Calculated properties

We ran PBE on a (10-10) slab of Ge3Si (No. 186) (3.4 Å film, hydrogen-capped) (remark: doubtful: it includes the strain energy of another functional's geometry) and found that its surface energy referenced to the bulk and molecular H2 is 0.232 J/m². We ran r2SCAN on the (0001) surface of hcp Fe (P63/mmc) (9.5 Å film) (remark: doubtful) and found that its density of states N(E) averaged over approximately EF ± 0.2 eV is 1.516 states/eV per atom. We ran PBE on a (11-20) slab of CuPt-type InAlP2 (8.1 Å film) and found that its ionization energy is 5.5 eV. When WMoO6 (P4cc) is calculated with LDA, the volume is 13 Å3/atom. When SnGeSb4Se4Te4 (Cm) is calculated with optB88-vdW, the formation energy referenced to the R3m phases of GeSb2Se2Te2 and SnSb2Se2Te2 is 0.497 meV/atom. We ran PW91 on a (001) slab of villiaumite (NaF) (9.4 Å film) and found that its CBM depth below vacuum is 1.2 eV. When a sheet of HfTiN2Cl2 (P21/m) (2 layers) is calculated with rev-vdW-DF2, the CBM depth below vacuum is 5.4 eV. We ran PBEsol on TaNbMoP3 (R3) and found that its unit cell dimension a is 5.647 angstrom and its c is 9.805 angstrom. When a (11-20) slab of InGaNAs (No. 160) (3.8 Å film) is calculated with PBE, the ionization energy is 5.4 eV. When Ge_P in HfPN3 (No. 38) (1 in 6) is calculated with r2SCAN (remark: doubtful: the moment doesn't fit the electron count, so bands are partly filled on this k-mesh), the net magnetic moment of the simulation cell (spin only) is 0.630 μ_B and the highest spin magnetic moment among all atomic sites is 0.044 μ_B. We ran LDA on a (11-20) slab of Ca2Zn2S3Se (No. 156) (10.4 Å film) and found that its CBM depth below vacuum is 3.2 eV. When a (11-20) slab of MgZnO2 (magnesium zinc oxide) (No. 156) (6.6 Å film) is calculated with PBEsol (remark: doubtful: it includes the strain energy of another functional's geometry), the specific surface energy is 1.4 J/m².